Calculated properties

Q: What does BLYP give for the (010) surface of In$_2$GaAlN$_4$ (space group Cm) (6.7 Å thick film) (remark: doubtful: it includes the strain energy of another functional's geometry)?
A: The surface energy is 1.27 J/m².

Q: What does DFT (PBE) give for the (100) surface of Hf$_3$Zr$_2$TiN$_6$ (space group C2/m) (9.5 Å thick film) (remark: doubtful: it includes the strain energy of another functional's geometry)?
A: The surface energy is 2.62 J/m².

Q: What does WC give for the (010) surface of TiPdSi$_2$ (space group Pmc2$_1$) (4.8 Å thick film) (remark: doubtful: it includes the strain energy of another functional's geometry)?
A: The surface energy is 1.53 J/m².

Q: What does DFT (PBEsol) give for the (11-20) surface of ZrNbN$_2$ (space group P-6m2) (6.1 Å thick film)?
A: The surface energy is 2.65 J/m².